Q: What does DFT-PBEsol give for trigonal titanium palladium boride TiPdB (P-3m1)?
A: The N(E) within ~0.2 eV of EF is 0.378 states/eV per atom, the VRH shear modulus G is 104.6 GPa, the Hill Young's modulus EH is 265.6 GPa, the C11 is 379.9 GPa, the C12 is 98.28 GPa and the C13 is 100.8 GPa.

Q: What does LDA (VWN) give for orthorhombic Pt (Cmcm)?
A: The N(E) within ~0.2 eV of EF is 1.776 states/eV per atom and the average vF is 3.952 10⁵ m/s.

Q: What does DFT (LDA) give for hexagonal Ba-Rh-Zn compound BaRh2Zn3 (P6/mmm)?
A: The N(E) within ~0.2 eV of EF is 0.303 states/eV per atom.

Q: What does r2SCAN+SOC give for cubic Sc-Cu-Cd compound ScCu4Cd (F-43m) (biaxial ε∥ = -2.4%, (110) plane)?
A: The N(E) within ~0.2 eV of EF is 0.477 states/eV per atom, the total energy per atom referenced to zero strain is 12.76 meV/atom and the half-trace of the in-plane stress tensor (compression negative) is -6.194 GPa.

Task: estimate the optPBE-vdW result for tetragonal SiSn (P-4m2).
Answer: N(E) within ~0.2 eV of EF 0.071 states/eV per atom

Q: What does HISS give for hexagonal Ni-Ag-Bi compound Ni3Ag2Bi (P-6m2) (same cell size and shape as Ni3In2Bi)?
A: The N(E) within ~0.2 eV of EF is 0.432 states/eV per atom.

Q: What does WC give for tetragonal Ag-Cu-Zn compound AgCu2Zn4 (I4/mmm)?
A: The N(E) within ~0.2 eV of EF is 0.218 states/eV per atom.

Q: What does DFT-HSE06 give for orthorhombic vanadium silicide V5Si (Cmmm)?
A: The N(E) within ~0.2 eV of EF is 0.501 states/eV per atom.

Q: What does DFT-r2SCAN give for rhombohedral SnSiGe2 (R3m) (biaxial ε∥ = -3%, (0001) plane)?
A: The N(E) within ~0.2 eV of EF is 0.050 states/eV per atom, the total energy per atom referenced to zero strain is 23.44 meV/atom and the half-trace of the in-plane stress tensor (compression negative) is -5.144 GPa.

Task: estimate the DFT-PBEsol result for tetragonal barium iridium rhodium phosphide BaIrRhP2 (I-4m2).
Answer: N(E) within ~0.2 eV of EF 0.521 states/eV per atom, VRH shear modulus G 56.39 GPa, Hill Young's modulus EH 143.5 GPa, C11 227.4 GPa, C12 102.9 GPa and C13 55.71 GPa

Task: estimate the DFT-PBEsol result for tetragonal Mg-Rh-Zn compound Mg4RhZn (P4/mmm).
Answer: N(E) within ~0.2 eV of EF 0.327 states/eV per atom, VRH shear modulus G 39.53 GPa, Hill Young's modulus EH 97.15 GPa, C11 111.7 GPa, C12 49.72 GPa and C13 45.90 GPa

Task: estimate the LAK result for hexagonal lutetium oxide LuO (P63/mmc).
Answer: N(E) within ~0.2 eV of EF 0.312 states/eV per atom and average vF 4.128 10⁵ m/s

Task: estimate the DFT (LDA) result for tetragonal Mo-Cr compound MoCr7 (I4/mmm) (biaxial ε∥ = +1%, (001) plane).
Answer: N(E) within ~0.2 eV of EF 0.784 states/eV per atom

Q: What does MGGAC give for tetragonal lithium barium thallium antimonide LiBaTlSb2 (I-4m2)?
A: The N(E) within ~0.2 eV of EF is 0.181 states/eV per atom.

Q: What does DFT-HSE06 give for tetragonal Sr-Mg-Pb compound SrMg2Pb2 (I4/mmm) (remark: doubtful)?
A: The N(E) within ~0.2 eV of EF is 0.384 states/eV per atom.

Task: estimate the DFT-r2SCAN result for tetragonal lead cadmium tin antimonide PbCdSn2Sb4 (I-4) (biaxial ε∥ = -0.8%, (001) plane).
Answer: N(E) within ~0.2 eV of EF 0.315 states/eV per atom, total energy per atom referenced to zero strain 0.490 meV/atom and half-trace of the in-plane stress tensor (compression negative) -0.245 GPa

Q: What does DFT-PBEsol give for Ta2VC2 (R-3m)?
A: The N(E) within ~0.2 eV of EF is 0.382 states/eV per atom, the direction-averaged ωp is 4.955 eV, the intraband plasma energy for polarisation parallel to the basal plane is 4.688 eV, the Drude plasma frequency for light polarized along c is 5.452 eV, the directionally averaged resistivity–mean free path product is 12.07 10⁻¹⁶ Ω m² and the resistivity–mean free path product in the basal plane is 13.08 10⁻¹⁶ Ω m².

Task: estimate the DFT-HSE06 result for tetragonal Hf-W-Cu compound Hf2WCu (P4/mmm).
Answer: N(E) within ~0.2 eV of EF 0.682 states/eV per atom and average vF 5.421 10⁵ m/s

Q: What does DFT (LDA) give for orthorhombic vanadium boride V3B4 (Immm)?
A: The N(E) within ~0.2 eV of EF is 0.418 states/eV per atom.

Q: What does DFT-HSE06 give for Hf2TaAlC4 (Pmmm)?
A: The N(E) within ~0.2 eV of EF is 0.086 states/eV per atom.

Task: estimate the LDA (VWN) result for TiP-type ZrAs (P63/mmc).
Answer: N(E) within ~0.2 eV of EF 0.330 states/eV per atom

Q: What does DFT-PBEsol give for tetragonal Mg-Cd-Pt-In compound MgCdPt2In2 (P-4m2) (biaxial ε∥ = -1%, (001) plane)?
A: The N(E) within ~0.2 eV of EF is 0.407 states/eV per atom and the half-trace of the in-plane stress tensor (compression negative) is -1.120 GPa.

Q: What does rVV10 give for monoclinic WZrSe2Te2 (P2/m)?
A: The N(E) within ~0.2 eV of EF is 0.614 states/eV per atom, the VRH shear modulus G is 23.32 GPa, the Hill Young's modulus EH is 57.81 GPa and the ν (Hill average) is 0.240.

Q: What does optB86b-vdW give for β-MoB2 (R-3m)?
A: The N(E) within ~0.2 eV of EF is 0.317 states/eV per atom.